Crystal	Case	Functional	Remark	Result
amorphous Ta2O5 with 4.7×10¹⁴ OH/cm²	reaction O-H* + SiMe3(NMe2) → O-SiMe3* + HNMe2 (SiMe3(NMe2) = (dimethylamino)trimethylsilane), 1.27 nm² cell	ωB97M-V//r2SCAN+rVV10	r2SCAN+rVV10 missed its lab check on barriers; a lower path may exist; one patch of a glass that a learned potential made; the slab has a lower form	activation barrier (from the adsorbed state) 0.70 eV; transition-state energy (relative to the separated reactants) -0.80 eV
pristine Mo(110)	reaction MoO2Cl2 → MoO2Cl2* (between the inhibitors) at a full inhibitor layer of ethanethiol (bound by EtSH → C2H5S* + ½ H2; 5.9 per nm²), less one molecule per cell,, 1.54 nm² cell	rev-vdW-DF2//r2SCAN+rVV10	not checked against measurements; the adsorbed precursor is ionized, so this holds only at about one per cell; the top may be a constrained point on the way into the layer	activation barrier (from the adsorbed state) 0.07 eV
Si(001)-(2×1):H with non-rebonded SB steps	reaction AsH3(g) + H* → AsH2* + H2(g) (exchange with a surface group; the two bonds swap partners) at a surface Si atom at a step's edge, 4.73 nm² cell	r2SCAN+rVV10	not checked against measurements	activation barrier (from the adsorbed state) 2.03 eV; transition-state energy (relative to the separated reactants) 1.81 eV; reverse barrier (from the adsorbed products) 2.13 eV; overall barrier (largest rise from any state to a later one, desorption included) 2.03 eV
TiO2(101) (anatase, clean surface)	etch step PF3(g) → F (on 1 Ti) + PF2 (on 1 O and 1 Ti) (PF3 breaking its P-F bond), 1.16 nm² cell	rev-vdW-DF2//r2SCAN+rVV10	not checked against measurements	activation barrier (from the adsorbed state) 0.71 eV; transition-state energy (relative to the separated reactants) 0.31 eV; reverse barrier 1.30 eV; overall barrier (largest rise from any state to a later one) 0.71 eV
H-terminated Si(001)-(2×1) with one Ge atom in the nearest equivalent surface site not bonded to the reaction site	reaction H* + H* → H2(g) (recombinative desorption) at neighbouring atoms of two dimers in one row (Si-H and Si-H), 2.36 nm² cell	RPBE//r2SCAN+rVV10	r2SCAN+rVV10 missed its lab check on barriers	activation barrier 2.12 eV; reverse barrier (from the adsorbed products) 0.01 eV; overall barrier (largest rise from any state to a later one, desorption included) 2.12 eV
otherwise clean AlN(11-20)	reaction OH* → O* + H* (decomposition of an adsorbed fragment; the group's H moves to a surface N atom that is three or more bonds from its site, and its O atom bonds to a surface Al atom that is two bonds from its site) at two bonded surface atoms (Al-OH and N-H), 1.07 nm² cell	r2SCAN+rVV10	this method missed its lab check on barriers	activation barrier 1.37 eV; reverse barrier 0.14 eV
amorphous HfO2 with 6.7×10¹⁴ OH/cm²	reaction [C5H7O2]* + Hf(NEtMe)4 → NEtMe* + [C5H7O2]Hf(NEtMe)3* (Hf(NEtMe)4 = tetrakis(ethylmethylamido)hafnium) at a full inhibitor layer of acetylacetone (enol) (bound by Hacac + OH* → C5H7O2* + H2O; 3.3 per nm²), less one molecule per cell,, 1.19 nm² cell	HSE06-D3(BJ)//r2SCAN+rVV10	not checked against measurements; crowded by its periodic images; from a constrained structure, not a true saddle; one patch of a glass that a learned potential made	activation barrier (from the adsorbed state) 2.41 eV
CaMgSi2O6 with an amorphous structure	reaction Mg-O + H2O → Mg-OH + H-O of one molecule with one Mg-O bond, at one 1.91 Å bond picked as typical, with the attacked Mg bonded to 4 O, and the leaving O to 1 Si, 1 Mg and 1 Ca at angles of 98° and 142° to the bond	r2SCAN on r2SCAN+rVV10 geometries	barely checked against measurements; a learned potential made the glass; other bonds change too; probably about 0.2 eV too low, to judge by coupled cluster on molecules; the search is unsure in glasses with a metal; includes the molecule's move from another atom, where it may react more easily; the attacked bond doesn't fully break	activation barrier (from the molecule's lowest state beside the bond) 1.11 eV
bare Ru(0001)	reaction C2H5O* → C2H4O + H* at a full inhibitor layer of ethanol (bound by EtOH → C2H5O* + ½ H2; 5.7 per nm²), 1.57 nm² cell	rev-vdW-DF2//r2SCAN+rVV10	r2SCAN+rVV10 missed its lab check on layers' densities and losses	activation barrier 0.59 eV; reaction energy (to the adsorbed products) -0.02 eV; reaction energy (to the separated products) 1.13 eV; desorption energy of the gaseous product 1.16 eV
pristine (100) surface of TiN	reaction Hf(MeCp)2Me(OMe) → C14H19HfO* + H* (by C-H scission, with the H going to the surface's N; Hf(MeCp)2Me(OMe) = methoxo(methyl)bis(methylcyclopentadienyl)hafnium), 1.16 nm² cell	rev-vdW-DF2//r2SCAN+rVV10	r2SCAN+rVV10 missed its lab check on barriers	activation barrier (from the adsorbed state) 1.05 eV; transition-state energy (relative to the separated reactants) 0.00 eV
a-SiO2 surface, OH coverage 4.1 nm⁻²	reaction O-H* + SiMe3Cl → O-SiMe3* + HCl (first ligand exchange), 1.45 nm² cell	r2SCAN+rVV10	this method missed its lab check on barriers; one patch of a glass that a learned potential made; the reference surface relaxed to a lower form	activation barrier (from the adsorbed state) 1.25 eV; transition-state energy (relative to the separated reactants) 0.44 eV; reverse barrier (from the adsorbed products) 0.99 eV; overall barrier (largest rise from any state to a later one, desorption included) 1.25 eV
otherwise hydrogen-terminated Si(001) 2x1 surface	reaction SiH2Cl2(g) → SiH2Cl* + Cl* (dissociative adsorption; SiH2Cl goes to the Sn atom and Cl to the Si atom) at the two atoms of one dimer (bare Si and bare Sn), 2.36 nm² cell	rev-vdW-DF2//r2SCAN+rVV10	r2SCAN+rVV10 missed its lab check on barriers; a barrierless path may exist	activation barrier (from the adsorbed state) 0.45 eV; transition-state energy (relative to the separated reactants) 0.03 eV; reverse barrier 1.61 eV; overall barrier (largest rise from any state to a later one) 0.45 eV
(001)-(2×1) surface of Ge, clean away from the reaction site	reaction SiH2Cl* → SiH2* + Cl* (decomposition of an adsorbed fragment; the group's Cl moves to a surface Ge atom that is three or more bonds from its site, and its Si atom bonds to a surface Ge atom that is two bonds from its site) at the two atoms of one dimer (Ge-SiH2Cl and Ge-Cl), 2.56 nm² cell	r2SCAN+rVV10	this method missed its lab check on barriers; a higher saddle may lie on the way; a state with two lone dangling bonds may have a lower, spin-polarized form; other bonds change too	activation barrier 1.35 eV; reverse barrier 0.90 eV
W(110) with 5.3 Cl per nm² on its terrace	etch step *WCl3 + *Cl → WCl4(g) (the W is an adatom, and takes Cl from the terrace), 1.13 nm² cell	RPBE//r2SCAN+rVV10	not checked against measurements	activation barrier (from the start of the path) 0.74 eV; reverse barrier (from the adsorbed products) 0.12 eV
unpassivated CuO(111) surface	ligand transfer O* + NbF5 → O-NbF4* + F*, which hands F to a top Cu atom (originally bonded to 3 O), 1.39 nm² cell	RPBE//r2SCAN+rVV10	not checked against measurements; a higher saddle may lie on the way; its electronic state is in doubt; r2SCAN+rVV10 distorts this crystal's cell	activation barrier (from the adsorbed state) 0.76 eV; transition-state energy (relative to the separated reactants) 0.17 eV; reverse barrier 0.31 eV
Cu(111) with 1.1 I per nm² on its terrace	etch step *Cu + *I → CuI(g) (the Cu is an adatom, and takes I from the terrace), 0.88 nm² cell	r2SCAN+rVV10	not checked against measurements; a higher saddle may lie on the way	activation barrier 0.04 eV; reverse barrier (from the adsorbed products) 0.14 eV; overall barrier (largest rise from any state to a later one, desorption included) 3.11 eV